DFT results

isolated slab with 8 metal-atom layers built from bulk P21/c ZrO2 in the (-101) orientation, after adsorption of 1 HCl per 35 Å² on each of the two surfaces by LDA on r2SCAN+rVV10 geometries (remark: not checked against measurements) -> surface energy (mean of both faces, relative to the crystal and free HCl at 0 K) 0.56 J/m², energy relative to the bulk monoclinic (P21/c) phase and free HCl at 0 K 154.6 meV per cation, energy change from the bare film (per HCl taken up, negative if favorable) -2.113 eV